Ag1 In3 La3 Pd2 in P-62m, hexagonal / DFT (r2SCAN) / ε′(633 nm): -1.6 / ε″(633 nm): 21
Ca2 Mg3 Sr2 in Cmmm, orthorhombic / DFT (r2SCAN) / average volume per atom: 37 Å^3/atom
CsRb3Zn2Pb2 in Pm / r2SCAN shifted to the HSE06 gap+SOC / long-wavelength limit of the optical refractive index n_∞: 3.37 / optical dielectric constant: 11.3 / real part of the complex refractive index at 589 nm: 3.41 / long-wavelength birefringence: 0.822 / Δn at 589 nm: 1.720 / lowest photon energy with direct absorption coefficient α_dir ≥ 1 μm⁻¹: 0.87 eV
Ag2 Ga2 In1 in C2/m, monoclinic / DFT (r2SCAN) / electron occupation of the 4d subshell per silver atom: 9.7 / occupied Ag 4d band centre relative to E_F: -5.37 eV / electron occupation of the 5s subshell per indium atom: 1.4 / occupied In 5s band centre relative to E_F: -4.71 eV / electron occupation of the 5p subshell per indium atom: 1.7 / occupied In 5p band centre relative to E_F: -3.52 eV
Mg1 Sn2 Te3 in Fddd, orthorhombic / r2SCAN+rVV10 shifted to the HSE06 gap / computed excess of the optical onset over the energy gap: 0.38 eV / lowest photon energy with direct absorption coefficient α_dir ≥ 10 μm⁻¹: 1.38 eV / α at 589 nm (direct transitions only): 78 per μm / ideal solar cell efficiency for a 0.5 μm thick absorber with direct absorption only: 17.6 %
Ag1 Ge2 Sn1 Te4 in P2/m, monoclinic / r2SCAN+rVV10 / average volume per atom: 27 Å^3/atom
Sr3MgCu3 in Cmcm / DFT (r2SCAN) / average atomic basin volume of strontium from Bader analysis: 23.1 Å3 / average atomic basin volume of magnesium from Bader analysis: 19.6 Å3 / average atomic basin volume of copper from Bader analysis: 33.4 Å3
C1 Ga2 Nb3 in P4132, cubic / DFT (r2SCAN) / average atomic basin volume of niobium from Bader analysis: 14.5 Å3 / average atomic basin volume of gallium from Bader analysis: 16.6 Å3 / average atomic basin volume of carbon from Bader analysis: 11.2 Å3
Sc3Rh2Ge4 in C2/m / DFT (r2SCAN) / electron occupation of the 4p subshell per germanium atom: 3.0 / occupied Ge 4p band centre relative to E_F: -3.54 eV
Bi2NiInO6 in Pc / r2SCAN+U / convex hull distance ΔE_hull: 81 meV/atom / theoretical density: 8.92 g/cm³ / formation enthalpy with spin-orbit coupling: -1.266 eV/atom
Hf1 Ni2 Pt1 in Cmcm, orthorhombic / DFT (r2SCAN) / density of states at the Fermi energy: 0.23 per eV per atom
MgSO3 in Pnma / DFT (r2SCAN) / c-axis electron effective mass: 1.0 m_0 / effective electron mass in the a direction: 1.2 m_0 / electron effective mass along [010]: 3.2 m_0
Mg3 N1 P1 in P4/mbm, tetragonal / hybrid DFT (HSE06) / computed smallest direct band-gap energy E_g,dir: 2.28 eV / computed fundamental gap including spin–orbit effects: 2.27 eV
Sc2HfTiP4 in P2/m / DFT (r2SCAN) / average imaginary part of the interband relative permittivity (800–2500 nm): 13
Mg1 Mo2 O7 in P21/c, monoclinic / DFT (r2SCAN) / electron effective mass m_n* (density of states): 5.8 m_0 / effective density of states for electrons at T = 300 K: 3.5e+20 per cm³ / energy difference between the first and second conduction bands: 0.00 eV / m_h*: 17 m_0 / hole DOS mass m_dh: 19 m_0 / effective density of states in the valence band at 300 K: 2.1e+21 per cm³
Zn2BrCl3 in Pmm2 / r2SCAN+rVV10 / ⟨q_Bader⟩(Zn): 1.14 e / ⟨q_Bader⟩(Br): -0.50 e / ⟨q_Bader⟩(Cl): -0.59 e